{"formula": "AlGa4N2As3", "sg": "R3m", "xc": "r²SCAN", "density of states within about 0.4 eV of the Fermi level [states/eV per atom]": 0.062}
{"formula": "BiZr8", "sg": "I4/mmm", "case": "neutral zirconium vacancy (V_Zr) (next to 1 Bi and 11 Zr), periodic cell with 27 atoms", "xc": "r2SCAN+SOC", "density of states within about 0.4 eV of the Fermi level [states/eV per atom]": 1.128}
{"formula": "Pt4Sn8Ta4PSe31", "sg": "P3m1", "xc": "rVV10", "density of states within about 0.4 eV of the Fermi level [states/eV per atom]": 0.330}
{"formula": "Al10Mn3", "sg": "P63/mmc", "case": "silver dopant on a manganese site (Ag_Mn), substitution level 1/6", "xc": "HSE03", "density of states within about 0.4 eV of the Fermi level [states/eV per atom]": 0.374, "spin polarisation near the Fermi level [%]": -5.66, "net spin moment of the cell [μB]": 15.72, "largest spin moment on one atom [μB]": 3.570}
{"formula": "V8Ta3Ti", "sg": "P3m1", "case": "neutral tantalum vacancy (Vac_Ta) (next to 1 Ta, 3 Ti and 12 V), periodic cell with 36 atoms", "xc": "GGA-PBEsol", "density of states within about 0.4 eV of the Fermi level [states/eV per atom]": 1.218}
{"formula": "ScPdGa", "sg": "Pnma", "xc": "DFT-LDA", "density of states within about 0.4 eV of the Fermi level [states/eV per atom]": 0.568}
{"formula": "Al3NiCo2", "sg": "P3m1", "case": "neutral nickel vacancy (V_Ni), periodic cell with 54 atoms", "xc": "BEEF-vdW", "density of states within about 0.4 eV of the Fermi level [states/eV per atom]": 0.679, "spin polarisation near the Fermi level [%]": -41.96, "net spin moment of the cell [μB]": 22.79, "largest spin moment on one atom [μB]": 1.457}
{"formula": "Cu3IrMg2", "sg": "R-3m", "case": "neutral antisite iridium on the copper sublattice (Ir_Cu), periodic cell with 24 atoms", "xc": "mBEEF", "density of states within about 0.4 eV of the Fermi level [states/eV per atom]": 0.466}
{"formula": "BaCu2GaS4", "sg": "I-42m", "xc": "optPBE-vdW", "density of states within about 0.4 eV of the Fermi level [states/eV per atom]": 0.427}
{"formula": "VTi3C2P2", "sg": "P3m1", "case": "tungsten dopant on a vanadium site (W_V), substitution level 1/4", "xc": "r²SCAN", "density of states within about 0.4 eV of the Fermi level [states/eV per atom]": 0.375}
{"formula": "BaPbTa2O6", "sg": "Cmmm", "case": "N substituting for O (6-fold site), 1 in 18", "xc": "vdW-DF-C09", "density of states within about 0.4 eV of the Fermi level [states/eV per atom]": 0.297}
{"formula": "NbCa5N4F2", "sg": "Amm2", "case": "neutral fluorine vacancy (V_F), periodic cell with 36 atoms", "xc": "r²SCAN", "density of states within about 0.4 eV of the Fermi level [states/eV per atom]": 0.096}
{"formula": "TiO", "sg": "P-62m", "xc": "MGGAC", "remark": "doubtful: the average over energy may be far from the value at the Fermi level itself, and can even change the other way", "density of states within about 0.4 eV of the Fermi level [states/eV per atom]": 0.146}
{"formula": "PtNi5Al6", "sg": "Pmmm", "case": "neutral Pt-on-Al antisite (next to 6 Al, 6 Ni and 2 Pt), 24-atom cell", "xc": "optB86b-vdW", "density of states within about 0.4 eV of the Fermi level [states/eV per atom]": 0.463}
{"formula": "TiZr4Hf3N8", "sg": "R-3m", "case": "selenium dopant on a nitrogen site (Se_N) (next to 3 Hf and 3 Zr), substitution level 1/16", "xc": "HISS", "density of states within about 0.4 eV of the Fermi level [states/eV per atom]": 0.275}
{"formula": "Ga5MoSc2", "sg": "I4mm", "case": "neutral antisite molybdenum on the gallium sublattice (Mo_Ga) (10-fold site), periodic cell with 32 atoms", "xc": "N12", "density of states within about 0.4 eV of the Fermi level [states/eV per atom]": 0.447}
{"formula": "Co4PdSe8", "sg": "I-4m2", "case": "neutral Se vacancy (4-fold site), 26-atom cell", "xc": "DFT-LDA", "density of states within about 0.4 eV of the Fermi level [states/eV per atom]": 0.719}
{"formula": "AuPt3Sr2Ge4", "sg": "P-4m2", "case": "silver dopant on a gold site (Ag_Au), substitution level 1/4", "xc": "GGA-PBEsol", "density of states within about 0.4 eV of the Fermi level [states/eV per atom]": 0.448}
{"formula": "Ru3NbSi2", "sg": "P4/mmm", "xc": "r²SCAN", "remark": "doubtful", "density of states within about 0.4 eV of the Fermi level [states/eV per atom]": 0.503}
{"formula": "Ti5N", "sg": "C2/c", "xc": "GGA-PBEsol", "density of states within about 0.4 eV of the Fermi level [states/eV per atom]": 0.929, "highest zone-centre vibration of the computed cell [cm⁻¹]": 615.0}
{"formula": "In2TeSe", "sg": "R-3m", "case": "neutral In vacancy, 28-atom cell", "xc": "rVV10", "density of states within about 0.4 eV of the Fermi level [states/eV per atom]": 0.418}
{"formula": "In3AgRh2La3", "sg": "P31m", "case": "neutral antisite lanthanum on the indium sublattice (La_In), periodic cell with 27 atoms", "xc": "HSEsol", "density of states within about 0.4 eV of the Fermi level [states/eV per atom]": 0.510}
{"formula": "Y8GeSe3S3", "sg": "R-3m", "case": "neutral Se vacancy, 30-atom cell", "xc": "r²SCAN", "density of states within about 0.4 eV of the Fermi level [states/eV per atom]": 0.435}
{"formula": "CaCo2BP", "sg": "I4mm", "case": "Pd substituting for Co, 1 in 10", "xc": "r²SCAN", "density of states within about 0.4 eV of the Fermi level [states/eV per atom]": 0.401}